Simulation summary

According to HSE06, In2GaP2As [I-4m2] (+3% biaxial strain in the (001) plane) has a calculated band gap Eg of 1.03 eV.

According to r²SCAN-L, Hf2Co intermetallic [I4/mcm] has a V/N of 17.8 Å³ per atom.

According to PBEsol, Pb1 S2 Se3 Sn4 [Imm2] (at 1 GPa) (remark: without LO-TO splitting) has a maximum zone-center phonon frequency (no LO-TO splitting) of 196 1/cm.

At the LDA level, CoTe5 (cobalt telluride) [P2/m] (at 1 GPa) shows a near-Fermi-level density of states (DOS, window half-width ≈ 0.2 eV) of 0.619 states/eV per atom.

According to HSE06, HfGeO4 [Pmn21] has a calculated Eg (direct) of 3.956 eV.

According to HSE06, C2 Fe1 N2 Se2 [C2/m] (remark: not the ground state) has a calculated band gap Eg of 2.47 eV.

According to PBEsol, TiNbMoZn intermetallic [P4mm] has an elastic tensor component C13 of 116.2 GPa, an elastic tensor component C33 of 227.0 GPa, an elastic tensor component C44 of 41.93 GPa, a Poisson's ratio from the Hill-averaged bulk and shear moduli of 0.360, an aggregate compressional wave velocity VP of 5.402 km/s and a polycrystalline shear wave velocity of 2.525 km/s.

According to r²SCAN+D4, Al4Te3SeAt4 [P1] (remark: doubtful: it includes the strain energy of another functional's geometry) has a mixing energy relative to AlSeAt and AlTeAt in the C2/m structure of 4.685 meV/atom.